Simulation summary

zinc-blende boron phosphide, cobalt on the boron site | r2SCAN with HSE06 band edges (remark: less sure for a partly filled d or f shell; this method missed its lab check) | transition level above valence band (+1/0): 0.75 eV | transition level below conduction band (+1/0): 1.22 eV | transition level above valence band (0/-1): 1.38 eV | transition level below conduction band (0/-1): 0.58 eV
wurtzite ZnO (space group P63mc), N on O's site, net spin 2 μB at charge +3 and 1 μB at charge +2 | HISS (remark: one charge is never the lowest (negative U); this method missed its lab check) | transition level above valence band (+3/+2): 1.32 eV | transition level below conduction band (+3/+2): 2.14 eV
free-standing 1T-ZrSe2 monolayer with As at the Se site | rev-vdW-DF2 (remark: depends on the cell's size; one charge is never the lowest in HSE06 (negative U); such values missed their lab check) | transition level above valence band (+1/0): -0.39 eV | transition level below conduction band (+1/0): 0.85 eV | transition level relative to the vacuum level (+1/0): -6.15 eV
Mo-substitutional Al in freestanding ML 2H-MoS2 | HSE06 (remark: such values missed their lab check) | transition level above valence band (0/-1): 1.26 eV | transition level below conduction band (0/-1): 0.96 eV | transition level relative to the vacuum level (0/-1): -5.11 eV